DFT results

ErNi4In (F-43m) by DFT (PBEsol) (remark: doubtful) => enthalpy of formation -0.4 eV per atom
YAlO3 (Pnma) by MACE-MPA-0 (machine-learned potential) => enthalpy of formation -3.5 eV per atom; vs measured: formation enthalpy -3.7589 eV/atom (perovskite, 298 K)
TaVCrC (P-3m1) by DFT (PBEsol) (remark: doubtful: it includes the strain energy of another functional's geometry) => enthalpy of formation -0.1 eV per atom
TiMoSe2Te2 (No. 6) by SevenNet-l3i5 (machine-learned potential) (remark: doubtful: it includes the strain energy of another functional's geometry) => enthalpy of formation -0.6 eV per atom
HfCrN2 (No. 187) by DFT (PBE) (remark: doubtful: it includes the strain energy of another functional's geometry) => enthalpy of formation -0.7 eV per atom
InAlN2 (No. 115) by DFT-LDA => enthalpy of formation -0.9 eV per atom
WTaSi2 (No. 187) by DFT-LDA => enthalpy of formation -0.2 eV per atom
ZrMoSn2S4Se4 (P3m1) by PET-OMat-S (machine-learned potential) (remark: doubtful: it includes the strain energy of another functional's geometry) => enthalpy of formation -0.6 eV per atom